Calculated properties

tetragonal Sn2InPdBa(100) surface (No. 107), t_film = 4.8 Å by DFT-HSE06 (remark: doubtful: it includes the strain energy of another functional's geometry) => surface formation energy 0.66 J m⁻²
rhombohedral CdS(11-20) surface (No. 160), t_film = 4.1 Å by DFT-PBEsol => surface formation energy 0.36 J m⁻²
CaNi2Cu4 (I4/mmm), (101) surface, 7.6 Å film by DFT-HSE06 (remark: doubtful: it includes the strain energy of another functional's geometry) => surface formation energy 1.46 J m⁻²
MoPtNi2 (I-4m2), (100) surface, 7.3 Å film by SevenNet-0 (machine-learned potential) => surface formation energy 2.08 J m⁻²
tetragonal V2Sc(101) surface (No. 139), t_film = 9.0 Å by DFT-HSE06 (remark: doubtful: it includes the strain energy of another functional's geometry) => surface formation energy 2.09 J m⁻²
hexagonal Zn3PtSc3Si2(10-10) surface (No. 189), t_film = 22.5 Å by DFT-HSE06 (remark: doubtful: it includes the strain energy of another functional's geometry) => surface formation energy 1.63 J m⁻²
CrRh2 (Cmcm), (010) surface, 13.7 Å film by DFT-PBEsol => surface formation energy 3.21 J m⁻²
β-Ta2N(10-11) surface, t_film = 6.7 Å by DFT-HSE06 (remark: doubtful: it includes the strain energy of another functional's geometry) => surface formation energy 3.12 J m⁻²
TaW5 (C2/m), (100) surface, 19.0 Å film by BEEF-vdW (remark: doubtful: it includes the strain energy of another functional's geometry) => surface formation energy 4.20 J m⁻²
tetragonal RhZr4Ge(100) surface (No. 97), t_film = 6.5 Å by DFT-PBEsol => surface formation energy 2.13 J m⁻²
SnGe3C2 (P3m1), (11-20) surface, 7.2 Å film by r²SCAN+D3(BJ)+SOC (remark: doubtful: it includes the strain energy of another functional's geometry) => surface formation energy 1.14 J m⁻²
orthorhombic In4NiSr(110) surface (No. 63), t_film = 4.3 Å by DFT-HSE06 (remark: doubtful: it includes the strain energy of another functional's geometry) => surface formation energy 0.82 J m⁻²
monoclinic Mg2C3(100) surface (No. 12), t_film = 14.0 Å by DFT (LDA) (remark: doubtful: it includes the strain energy of another functional's geometry) => surface formation energy 1.97 J m⁻²
orthorhombic Sn2Al2La3(010) surface (No. 71), t_film = 9.1 Å by DFT-HSE06 (remark: doubtful: it includes the strain energy of another functional's geometry) => surface formation energy 1.18 J m⁻²
TlCdInBr6 (P312), (11-20) surface, 3.5 Å film by DFT-PBEsol => surface formation energy 0.10 J m⁻²
tetragonal Zr2ScMg(110) surface (No. 99), t_film = 4.5 Å by HSE03 (remark: doubtful: it includes the strain energy of another functional's geometry) => surface formation energy 1.25 J m⁻²
trigonal Sn2InPd2Au(10-10) surface (No. 164), t_film = 7.9 Å by DFT-PBEsol => surface formation energy 0.68 J m⁻²
SrRhAuGa2 (P4/nmm), (110) surface, 6.5 Å film by DFT-HSE06 (remark: doubtful: it includes the strain energy of another functional's geometry) => surface formation energy 1.06 J m⁻²
tetragonal Ti2Te(101) surface (No. 139), t_film = 13.0 Å by r²SCAN+SOC (remark: doubtful: it includes the strain energy of another functional's geometry) => surface formation energy 1.68 J m⁻²
monoclinic Sn2Ag4Ba3(010) surface (No. 12), t_film = 9.6 Å by PET-OMat-S (machine-learned potential) => surface formation energy 0.50 J m⁻²
monoclinic PdFe3Mn2(010) surface (No. 12), t_film = 7.0 Å by MACE-MPA-0 (machine-learned potential) => surface formation energy 2.11 J m⁻²
monoclinic HfCu2S2Se(001) surface (No. 12), t_film = 13.3 Å by r²SCAN+SOC (remark: doubtful: it includes the strain energy of another functional's geometry) => surface formation energy 0.43 J m⁻²
tetragonal CrMoW(100) surface (No. 129), t_film = 7.6 Å by DFT-PBEsol => surface formation energy 3.69 J m⁻²
SnS (P4/nmm), (100) surface, 10.4 Å film by MACE-MPA-0 (machine-learned potential) => surface formation energy 0.24 J m⁻²